Computed values

| formula | symmetry | system | functional | result |
|---|---|---|---|---|
| Ga3P2As | P3m1 | (0001) in-plane biaxial strain of -1.5% | DFT (r2SCAN) | cell volume per atom 20.5 Å3/atom |
| GaCaH5 | P2_1 | (001) in-plane biaxial strain of +2% | r2SCAN+D3(BJ) | E_strained − E_unstrained 2.113 meV atom⁻¹; avg. in-plane stress (+ = tension) 1.597 GPa |